KCuZrS3 (Cmcm) / HSE06 / formation enthalpy -1.44 eV/atom
Ag2TeO3 (P21/c) / r²SCAN+rVV10 / formation enthalpy -0.67 eV/atom
ordered CdTe0.8S0.2 (R3m, no. 160) / r²SCAN+rVV10 / formation enthalpy -0.54 eV/atom
OsMn2Ge5 (P-4n2, no. 118) / r²SCAN / formation enthalpy 0.03 eV/atom
HgGeSe (P21/m, no. 11) / r²SCAN+rVV10 / formation enthalpy -0.09 eV/atom
CaCs4Br6 (R-3c, no. 167) / r²SCAN+rVV10 / formation enthalpy -2.15 eV/atom
Ni3Mg2P (R-3m, no. 166) / r²SCAN / formation enthalpy -0.48 eV/atom
Ti8C2N (C2/m, no. 12) / r²SCAN / formation enthalpy -0.72 eV/atom